DFT results

Sc$_{2}$YAl$_{3}$O$_{9}$ (space group Cmmm, #65), at 2 GPa; PBE; longest Al–neighbour distance in the first coordination sphere 1.860 Å; relative change in volume ΔV/V$_{0}$ -1.090 %
ordered Ga$_{0.8}$Al$_{0.2}$P$_{0.8}$As$_{0.2}$ (space group Imm2, #44); PBEsol; longest Al–neighbour distance in the first coordination sphere 2.428 Å
AlBN$_{2}$ (space group Cm, #8), -0.5% (001) biaxial strain; PBE; longest Al–neighbour distance in the first coordination sphere 2.122 Å; strain perpendicular to the (001) plane 0.145 %
Ga$_{5}$AlN$_{6}$ (space group Cm, #8), +0.8% (001) biaxial strain; PBEsol; longest Al–neighbour distance in the first coordination sphere 1.912 Å; strain perpendicular to the (001) plane -0.606 %